Calculated properties

According to r2SCAN+U, SrCaFe(PO4)2 (#2) has an atomic volume of 13 Å³/atom.